First-principles data

dried non-crystalline SiO2 with strained, surface-exposed Si and free OH at an areal density of 1.4 nm⁻², N atom (in C2H6N; bonded to 2 C, and to Si of the surface) of reacted ZrCp(NMe2)3 (split into C9H17N2Zr (on O) and C2H6N (on Si)), at a coverage of 0.69/nm² by r2SCAN ΔSCF on r2SCAN+rVV10 geometries (remark: not checked against measurements; one small patch, and a learned potential made the glass; the surface is metastable, as it has a lower form; other products may be lower) → shift in N 1s binding energy from that of N bonded to 2 C and Zr in tris(dimethylamido)cyclopentadienylzirconium vapour 1.27 eV, initial-state part of the N 1s shift (relative to N bonded to 2 C and Zr in gaseous ZrCp(NMe2)3) 1.23 eV, final-state (screening) part of the N 1s shift (relative to N bonded to 2 C and Zr in gaseous ZrCp(NMe2)3) 0.04 eV